Calculated properties

* CdHg2ZnSTe3 (Amm2): Stillinger-Weber (force field) bulk modulus 49 GPa
* HfMnAu4 (P4/mmm), at 4 GPa: HSE12s average volume per atom 18 Å^3/atom